[r²SCAN] a-InGaZnO4 (cooling rate 270 K/ps), O atom (bonded to 2 In and 1 Ga; 2.82 Å from the defect) at an O vacancy holding one H (charge -1; as H on metal; the missing O was bonded to 2 In, 1 Ga and 1 Zn; nearest metals Ga at 1.8 Å, Zn at 1.9 Å, In at 2.3 Å, In at 3.5 Å and In at 3.6 Å) (remark: not checked against measurements; a learned potential made the glass; metals trap two of the electrons, and in HSE06 such forms are almost never as stable as charge +1; includes a lasting rearrangement of the glass; without the cell's charged background, about 0.2 eV higher per unit of positive charge; with the core hole its sign may differ): initial-state O 1s core-level shift (CLS) from the mean O binding energy in the defect-free film = 0.41 eV, ΔEB(O 1s, initial state) with respect to the same site in the defect-free cell = 0.36 eV